Computed values

Crystal  Symmetry  Method  Result
CuMoSbO6  P4_2nm  r2SCAN+U  mean Cu Bader volume 8.8 Å3; mean Mo Bader volume 9.4 Å3; mean Sb Bader volume 9.0 Å3; mean O Bader volume 12.0 Å3
Al2VF9  P-3m1  r2SCAN+U  mean Al Bader volume 3.0 Å3; mean V Bader volume 7.6 Å3; mean F Bader volume 14.3 Å3
NdCo2Al8  Pbam  DFT (r2SCAN)  mean Nd Bader volume 20.4 Å3; mean Co Bader volume 30.7 Å3; mean Al Bader volume 11.8 Å3
Cu3Ni3S8  R-3m  DFT (r2SCAN)  mean Cu Bader volume 12.1 Å3; mean Ni Bader volume 9.3 Å3; mean S Bader volume 19.5 Å3
Ti10CSb6  P-31m  DFT (r2SCAN)  mean Ti Bader volume 11.9 Å3; mean C Bader volume 14.0 Å3; mean Sb Bader volume 27.8 Å3
CsCl-type LiPd  Pm-3m  DFT (r2SCAN)  mean Li Bader volume 3.0 Å3; mean Pd Bader volume 22.9 Å3
NiRh9Pt2  P4/mmm  DFT (r2SCAN)  mean Ni Bader volume 10.4 Å3; mean Rh Bader volume 13.8 Å3; mean Pt Bader volume 15.7 Å3
MgPd5S  P4/mmm  DFT (r2SCAN)  mean Mg Bader volume 5.4 Å3; mean Pd Bader volume 17.5 Å3; mean S Bader volume 13.7 Å3
C12H16Cl2CuN4O2  P-1  r2SCAN+rVV10  mean N Bader volume 13.7 Å3; mean H Bader volume 5.9 Å3; mean Cu Bader volume 10.8 Å3; mean C Bader volume 8.9 Å3; mean O Bader volume 13.6 Å3; mean Cl Bader volume 30.2 Å3
Sr2MgRh4Sn3  P-4m2  DFT (r2SCAN)  mean Sr Bader volume 18.9 Å3; mean Mg Bader volume 6.8 Å3; mean Rh Bader volume 26.0 Å3; mean Sn Bader volume 23.2 Å3
Fe2Ni6Au  C2/m  DFT (r2SCAN)  mean Fe Bader volume 10.3 Å3; mean Ni Bader volume 11.1 Å3; mean Au Bader volume 17.3 Å3
U2VS6  P2_1/c  DFT (r2SCAN)  mean U Bader volume 18.3 Å3; mean V Bader volume 9.0 Å3; mean S Bader volume 23.1 Å3
TlPt(SO4)2  C2/m  DFT (r2SCAN)  mean Tl Bader volume 31.1 Å3; mean Pt Bader volume 14.5 Å3; mean S Bader volume 3.7 Å3; mean O Bader volume 15.0 Å3
Y4ScAg  P4/mmm  DFT (r2SCAN)  mean Y Bader volume 25.7 Å3; mean Sc Bader volume 34.2 Å3; mean Ag Bader volume 32.9 Å3
Ba4Bi2O  P2_1/m  r2SCAN+rVV10  mean Ba Bader volume 32.1 Å3; mean Bi Bader volume 63.3 Å3; mean O Bader volume 17.2 Å3
Cs8AuCl3  C2/m  r2SCAN+rVV10  mean Cs Bader volume 63.3 Å3; mean Au Bader volume 56.2 Å3; mean Cl Bader volume 42.1 Å3
Ta2NbRh  Ama2  DFT (r2SCAN)  mean Ta Bader volume 16.0 Å3; mean Nb Bader volume 15.1 Å3; mean Rh Bader volume 20.9 Å3
Sr3AsP2  P-62m  r2SCAN+rVV10  mean Sr Bader volume 20.7 Å3; mean As Bader volume 38.8 Å3; mean P Bader volume 36.5 Å3
Y3MnInS7  P6_3  DFT (r2SCAN)  mean Y Bader volume 14.8 Å3; mean Mn Bader volume 11.0 Å3; mean In Bader volume 16.6 Å3; mean S Bader volume 26.9 Å3
Mn2Rh4GaAl  P4/mmm  DFT (r2SCAN)  mean Mn Bader volume 9.9 Å3; mean Rh Bader volume 18.0 Å3; mean Ga Bader volume 11.4 Å3; mean Al Bader volume 5.7 Å3
SrPd2Al  P6_3/mmc  DFT (r2SCAN)  mean Sr Bader volume 20.2 Å3; mean Pd Bader volume 27.9 Å3; mean Al Bader volume 12.0 Å3
Pb3CdI2Cl6  C2/m  r2SCAN+rVV10  mean Pb Bader volume 25.3 Å3; mean Cd Bader volume 16.4 Å3; mean I Bader volume 49.3 Å3; mean Cl Bader volume 33.3 Å3
La2Rh2Sb  P4/mbm  DFT (r2SCAN)  mean La Bader volume 21.1 Å3; mean Rh Bader volume 22.5 Å3; mean Sb Bader volume 29.1 Å3
Cs3SrCd2F9  P-3m1  DFT (r2SCAN)  mean Cs Bader volume 33.4 Å3; mean Sr Bader volume 16.2 Å3; mean Cd Bader volume 14.0 Å3; mean F Bader volume 15.7 Å3
Rb3BiPu3Se8  C2/m  r2SCAN+rVV10  mean Rb Bader volume 29.2 Å3; mean Bi Bader volume 24.0 Å3; mean Pu Bader volume 21.2 Å3; mean Se Bader volume 38.2 Å3
Sr2CaAu  Pnma  DFT (r2SCAN)  mean Sr Bader volume 28.3 Å3; mean Ca Bader volume 34.9 Å3; mean Au Bader volume 62.2 Å3
Au8Zn2Ge  Cm  DFT (r2SCAN)  mean Au Bader volume 19.1 Å3; mean Zn Bader volume 11.6 Å3; mean Ge Bader volume 15.2 Å3
SrRhCuGe2  I-4m2  DFT (r2SCAN)  mean Sr Bader volume 18.0 Å3; mean Rh Bader volume 20.8 Å3; mean Cu Bader volume 15.0 Å3; mean Ge Bader volume 20.4 Å3
Nb2CuGa  P4/mmm  DFT (r2SCAN)  mean Nb Bader volume 15.5 Å3; mean Cu Bader volume 14.8 Å3; mean Ga Bader volume 16.5 Å3
Ca3Rh(CN)3  P6_3/m  DFT (r2SCAN)  mean Ca Bader volume 13.6 Å3; mean Rh Bader volume 28.3 Å3; mean C Bader volume 11.4 Å3; mean N Bader volume 19.0 Å3
CuAl  C2/m  DFT (r2SCAN)  mean Cu Bader volume 16.6 Å3; mean Al Bader volume 9.6 Å3
Ca2RhZn3  P6_3/mmc  DFT (r2SCAN)  mean Ca Bader volume 13.9 Å3; mean Rh Bader volume 25.5 Å3; mean Zn Bader volume 19.5 Å3